DFT results

Sr2Ge3O8 (C2/m, No. 12), lithium-on-strontium substitution by r2SCAN with HSE06 band edges -> zero phonon line (electron capture at charge 0) 3.47 eV, relaxation energy (electron capture at charge 0) 1.24 eV, mean phonon energy (electron capture at charge 0) 63 meV, lower bound on the Huang Rhys factor (electron capture at charge 0) 19.8, classical barrier to nonradiative capture (electron capture at charge 0) 1.01 eV, emission peak if radiative (electron capture at charge 0) 2.24 eV
chalcopyrite ZnSnP2 (I-42d, No. 122), aluminum-on-zinc substitution by r2SCAN with HSE06 band edges -> transition level below conduction band (+1/0) 0.01 eV
Y3CuGeSe7 (P63, No. 173), terbium-on-yttrium substitution by r2SCAN with HSE06 band edges (remark: 4f levels left out) -> transition level above valence band (+1/0) 0.03 eV, transition level below conduction band (+1/0) 2.04 eV
ordered Cd0.8Zn0.2S (R3m, No. 160), cadmium-on-zinc antisite, in the growth that favours it most by r2SCAN with HSE06 band edges (remark: Its formation energy is below zero at every Fermi level, so either the crystal takes up this defect in bulk, or a competing phase that would limit it isn't listed) -> formation energy with Fermi level in mid gap -0.29 eV
calcium tin telluride (Ca3SnTe4) (P4/mmm, No. 123), vacancy on the calcium sublattice, site 1a at 0 0 0, in the growth that favours it most by r2SCAN+rVV10 with HSE06 band edges -> formation energy with Fermi level in mid gap -0.44 eV
cadmium palladium fluoride (CdPdF6) (R-3, No. 148), fluorine self-interstitial, in the growth that favours it most by r2SCAN with HSE06 band edges -> formation energy with Fermi level at valence band top (charge +1) 1.36 eV, formation energy with Fermi level at valence band top (charge 0) 1.94 eV, formation energy with Fermi level at valence band top (charge -1) 4.38 eV
(100) ordered Mg0.25Cd0.75S surface (P-43m, No. 215), outermost layer half a plane of Cd, subsurface 2 S by r2SCAN+rVV10 -> tensile surface stress averaged over directions -0.2 N/m
Ag2ZnSiSe4 (I-4), Se vacancy by r2SCAN with HSE06 band edges -> emission width at 300 K (electron capture at charge +2) 0.39 eV
beta-Ga2O3 (C2/m), S on O's site next to a vacancy of Ga by HSE (remark: S_O–v_Ga can rearrange into a lower defect) -> metastable transition level above valence band (+2/+1) 2.48 eV, metastable transition level below conduction band (+2/+1) 1.71 eV, metastable transition level above valence band (+1/0) 1.76 eV, metastable transition level below conduction band (+1/0) 2.43 eV, metastable transition level above valence band (-1/-2) 3.13 eV, metastable transition level below conduction band (-1/-2) 1.06 eV
spinel Y2MgSe4, vacancy on the magnesium sublattice by r2SCAN+rVV10 with HSE06 band edges -> unpaired electrons (charge -1) 1, unpaired electrons (charge -2) 0.00
SbP5O14 (Pnma, No. 62), fluorine-on-oxygen substitution, site 4c at 0.47 0.25 0.17 by HSE (remark: further charges may be stable) -> transition level above valence band (+1/-1) 3.88 eV, transition level below conduction band (+1/-1) 2.44 eV
lanthanum magnesium platinum silicide (La2MgPt4Si3) (P-4m2, No. 115), (001) facet, outermost layer Pt, subsurface La by r²SCAN -> work function 3.88 eV
Ba3Sc2O6 (I4/mmm), (001) surface, ending in O over Ba by r²SCAN -> surface energy 0.56 J/m2
scandium cobalt germanide (ScCoGe) (Pnma, No. 62), (101) facet, outermost layer ScGe, subsurface Sc by r²SCAN -> surface energy 1.43 J/m2
α-quartz GeO2, fluorine–aluminum complex (F_{O}–Al_{Ge}) by HSE (remark: Al_Ge–F_O(-2) is lower with its parts further apart) -> net spin moment (charge -2) 0 μB
Ba9Ge4O (I4/m), (100) surface, ending in Ge over Ba, from the bulk band edges by r²SCAN -> ionization energy 2.71 eV